The (10-10) surface of RhTe6Br3 (space group R-3c) (ending in Br over Te, Te, Te and RhBr, from the bulk band edges) was studied in r²SCAN+rVV10, where its CBM depth below vacuum equals 4.79 eV.
A (0001)-oriented surface of NdAuIn (space group P-62m) (Nd3Au termination above Au2In3) was studied in DFT-r2SCAN, where its workfunction equals 2.89 eV.